DFT results

[PBEsol] Ag1 In1 Sn1 [C2/m] (remark: without LO-TO splitting): highest optical phonon frequency at Γ = 145 1/cm
[PET-OMat-S (machine-learned potential)] C1 Mo3 N3 Nb1 [Amm2] (remark: without LO-TO splitting): highest optical phonon frequency at Γ = 607 1/cm
[PET-OMAD-S (machine-learned potential)] Al3 Ru4 Ta1 [P4/mmm] (remark: without LO-TO splitting): highest optical phonon frequency at Γ = 341 1/cm
[PET-OMat-S (machine-learned potential)] Al2 Co5 Ti3 [P4/mmm] (remark: without LO-TO splitting): highest optical phonon frequency at Γ = 377 1/cm
[PBEsol] kotulskite (PdTe) [P63/mmc], +0.75% shear strain between [1-100] and [0001] (remark: without LO-TO splitting): highest optical phonon frequency at Γ = 185 1/cm
[rVV10] C5H7N3O3 [P21/c], at 4 GPa (remark: without LO-TO splitting): highest optical phonon frequency at Γ = 3162 1/cm
[PET-MAD-S 1.6 (machine-learned potential)] Ba1 Ga2 In1 Zn1 [I4̄m2] (remark: without LO-TO splitting): highest optical phonon frequency at Γ = 190 1/cm
[MACE-MPA-0 (machine-learned potential)] B4 La2 Ni4 Rh1 [Fmmm] (remark: doubtful: it relaxed to a cell whose proportions differ from the given one's by over 8%; without LO-TO splitting): highest optical phonon frequency at Γ = 573 1/cm
[PBEsol] Au1 In1 Ni2 Sn4 [P3̄m1] (remark: without LO-TO splitting): highest optical phonon frequency at Γ = 214 1/cm
[PET-OMat-S (machine-learned potential)] Co1 Hf1 Ni4 [F4̄3m] (remark: without LO-TO splitting): highest optical phonon frequency at Γ = 404 1/cm
[PET-OMat-S (machine-learned potential)] Ga1 Ni4 Sc5 [P4/mmm] (remark: without LO-TO splitting): highest optical phonon frequency at Γ = 263 1/cm
[PBEsol] NbCo2Pb [Fm-3m] (remark: without LO-TO splitting): highest optical phonon frequency at Γ = 173 1/cm